formula & symmetry & system & functional & remark & result \\
\hline
CrN5Ti4 & R-3m & neutral vacant Cr site (Va(Cr)), 40-atom supercell, referenced to the pure elements & DFT-PBEsol & - & formation enthalpy 1.12 eV \\
Au3BaGe & C2/m & - & WC & - & N(E) within ~0.4 eV of E_F 0.375 states/eV per atom \\
TiGa6 & P63/mmc & Nb substituting for Ti, 1 in 6 & DFT-HSE06 & - & substitution energy E_sub 0.43 eV \\
Co3Y4Zn & Pmm2 & - & DFT-PBEsol & doubtful: it relaxed to a cell whose proportions differ from the given one's by over 8% & N(E) within ~0.4 eV of E_F 1.022 states/eV per atom; spin polarisation near the Fermi level -15.18 %; highest spin moment of any atom 0.756 μ_B \\
AgNbRb2S4 & Fddd & (010) facet, film thickness 16.9 Å & DFT-PBEsol & - & valence band maximum below the vacuum level 4.87 eV \\
Ge3Hf3Zr2 & P6_3/mcm & Ta-on-Zr substitution (Ta(Zr)), 1 out of 8 & MS-PBEl & doubtful: it includes the strain energy of another functional's geometry & substitution energy E_sub 0.58 eV \\
Cu3Pd7 & C2/m & neutral vacant Pd site (Va(Pd)) (site 2 of 4), periodic cell with 30 atoms & DFT-r2SCAN & - & N(E) within ~0.4 eV of E_F 0.980 states/eV per atom \\
BaZnSe2 & P42/m & (101) surface, 4.3 Å film & HSE03+SOC & - & valence band maximum below the vacuum level 5.49 eV \\
BaMg2S2Te & Immm & - & DFT-HSE06 & - & unit-cell parameter a 4.208 Å; b-axis lattice constant 5.420 Å; c-axis lattice parameter 13.81 Å; volumetric mass density 3.982 g/cc; ⟨d_NN⟩ 2.700 Å; S–neighbour distance averaged over the 2 closest atoms 2.486 Å \\
Cd4Zn4SSe7 & P3m1 & neutral Se vacancy (site 7 of 7), 48-atom cell, from the pure elements & DFT-HSE06 & doubtful: it includes the strain energy of another functional's geometry & formation enthalpy 3.71 eV \\
CaCo3V4O12 & Im-3 & neutral Co-on-V antisite, 40-atom cell & DFT-HSE06 & doubtful: the cells may be in different spin or electronic states, so their differences needn't come from the stated change & total spin magnetic moment of the cell 12 μ_B; highest spin moment of any atom 0.939 μ_B \\
cobalt(III) chloride (CoCl3) & - & neutral vacant Cl site (Va(Cl)) in a sheet, periodic cell with 32 atoms & DFT-r2SCAN & - & out-of-plane distance between the outermost atoms 2.996 Å; average displacement of first-nearest-neighbor atoms away from the defect site 0.138 Å; largest displacement of a host atom 0.383 Å \\
VPd5Au2 & I4/mmm & - & r2SCAN-L & - & N(E) within ~0.2 eV of E_F 0.724 states/eV per atom \\
TiVPtSe6 & Cm & sheet, 1 layer & rVV10 & - & highest spin moment of any atom 1.078 μ_B \\
AgPdRh & P2/m & - & DFT-HSE06 & - & theoretical energy band gap 0.00 eV \\
K2NiO2 & - & (110) film, about 11 Å thick & DFT-PBEsol & - & E_vac − E_CBM 3.09 eV \\